Computed values

orthorhombic In$_{2}$Pt$_{3}$Sb (Cmcm, No. 63) by r²SCAN+rVV10 => mass density 12.86 g/cc, ΔE vs. competing phases -17 meV atom⁻¹, cohesive energy per atom 4.96 eV atom⁻¹, density of states at the Fermi energy 0.37 per eV per atom
tetragonal AlGaO$_{3}$ (I$\bar{4}$m2, No. 119) by r²SCAN, harmonic => r2SCAN-calculated lowest optical vibrational frequency at Γ (minus sign for imaginary modes) 115 cm-1, r2SCAN maximum zone-center phonon frequency without the nonanalytic correction 778 cm-1, DFT (r2SCAN) frequency of the lowest-lying period-doubling lattice mode (imaginary taken as negative) -36 cm-1, max. imag. phonon freq. (r2SCAN, listed as negative, 0 if none) -37 cm-1, maximum phonon frequency (r2SCAN) 907 cm-1
ZrO2 (I41/amd), temperature: 300 by Boltzmann equation in PET-MAD, on a structure that the potential relaxed and DFT didn't => relative coherence contribution to the lattice thermal conductivity at 300 K (BTE, machine-learned potential) 4.84 %, fraction of the scattering of heat-carrying phonons arising from four-phonon (4ph) processes at 300 K in a Boltzmann transport calculation with a machine learning interatomic potential (MLIP) 14.8 %, phonon mean free path at 50% cumulative lattice thermal conductivity at 300 K (BTE, machine-learning potential) 11.6 nm, phonon thermal conductivity along a at 300 K from the BTE with MLIP force constants 11.08 W/mK, bb component of the lattice thermal conductivity tensor at 300 K (BTE with MLIP force constants) 11.08 W/mK, c-axis lattice thermal conductivity at 300 K from the Boltzmann transport equation with a machine-learned potential 5.97 W/mK [experiment: ZrO2 (phase not stated): thermal conductivity = 2 W/(m K) (273 to 1473 K), thermal conductivity = 1.98 W/(m K) (ceramic)]
triclinic O$_{9}$Ta$_{2}$V$_{4}$ (P$\bar{1}$, No. 2) by r²SCAN+U => computed band gap 1.18 eV
Y2Rh3Cu (R-3m) by DFT (PBEsol) => net magnetization 0.00 μ_B/atom
orthorhombic AsCdSb (Pna2$_{1}$, No. 33), temperature: 900, bands: hse06, carriers: electrons, doping: 19 by strained cells' levels (r²SCAN, without spin-orbit coupling) => deformation potential Ξ of the conduction band 1.0 eV
Li2SiO3 (C2/m), (10-1) surface by r2SCAN meta-GGA => surface energy 0.84 J m-2
trigonal F$_{2}$N$_{6}$Zr$_{7}$ (P$\bar{3}$m1, No. 164) by r2SCAN meta-GGA => mass density 6.69 g/cc, ΔE vs. competing phases 73 meV atom⁻¹, cohesive energy per atom 6.86 eV atom⁻¹, density of states at the Fermi energy 0.38 per eV per atom